Computed values

When a Pd5AgSn3(11-20) slab [P6_3/mcm] (7.9 Å slab) is calculated with r²SCAN, the calculated band gap Eg is 0.0 eV.
We ran r²SCAN on a FrLiMgTe2(100) slab [I-4m2] (6.9 Å slab) (remark: doubtful: the cells may differ in a second way, such as a distortion that only some of them made, so their differences needn't come from the stated change) and found that its calculated band gap Eg is 1.7 eV.
When HfTaSi [I4/mmm] is calculated with vdW-DF-cx, the calculated band gap Eg is 0.0 eV.
We ran HSE06 on a BeZnGe2As4(100) slab [I-4] (13.8 Å slab) and found that its calculated band gap Eg is 1.4 eV.
We ran r²SCAN on the (100) surface of LaAg3Al [I4mm] (8.6 Å film) and found that its calculated band gap Eg is 0.0 eV.
When an In2AlAs3(010) slab [Imm2] (12.6 Å slab) is calculated with HSE06@PBE, the calculated band gap Eg is 1.5 eV.
We ran PBE0 on CdS [Cm] and found that its calculated band gap Eg is 2.8 eV. In the lab, CdS (phase not stated) shows a band gap of 2.4 eV (bulk crystal).
When a PdZn3(100) slab [I4/mmm] (3.8 Å slab) is calculated with HSE06, the calculated band gap Eg is 0.0 eV.